Simulation summary

We ran ωB97M-V//ωB97X-D3(BJ) on the gas-phase dissociation Sn(NEtMe)2 → Sn(NEtMe) + NEtMe (remark: not checked against measurements) and found that its BDE(0 K) is 2.53 eV.